Computed values

ClFO7Pb2Se2Ti (P2_1, No. 4) was studied in r²SCAN, where its energy spacing of the two uppermost valence bands equals 0.00 eV.
CaCeCl8Li2 (P-1, No. 2) was studied in r2SCAN+rVV10, where its energy spacing of the two uppermost valence bands equals 0.08 eV.
Ba3H5I (Cmcm, No. 63) was studied in r²SCAN, where its energy spacing of the two uppermost valence bands equals 0.01 eV.
Within r2SCAN+rVV10, Cs3GaP2 (P2_1/c, No. 14) is found to have an energy spacing of the two uppermost valence bands of 0.00 eV.
AsO5P (C2/c, No. 15) was studied in r²SCAN, where its energy spacing of the two uppermost valence bands equals 0.12 eV.
Within r2SCAN+rVV10, C11H15Cl2NO2 (P2_1, No. 4) is found to have an energy spacing of the two uppermost valence bands of 0.01 eV.
Bi2K3TbTe6 (C2/m, No. 12) was studied in r2SCAN+rVV10, where its energy spacing of the two uppermost valence bands equals 0.01 eV.
Within r2SCAN+rVV10, Br12Ca7S (R-3, No. 148) is found to have an energy spacing of the two uppermost valence bands of 0.00 eV.
AgHO6V2 (C2/c, No. 15) was studied in r²SCAN, where its energy spacing of the two uppermost valence bands equals 0.05 eV.
Ag2BaS3SiTe (P1, No. 1) was studied in r2SCAN+rVV10, where its energy spacing of the two uppermost valence bands equals 1.27 eV.
CaH4N2 (P2_1/c, No. 14) was studied in r²SCAN, where its energy spacing of the two uppermost valence bands equals 0.00 eV.
Within r²SCAN, AgF6Fr2Y (Fm-3m, No. 225) is found to have an energy spacing of the two uppermost valence bands of 0.00 eV.